[r²SCAN+U] WSiO₃ (Pmma, no. 51): calculated density = 6.49 g/cm³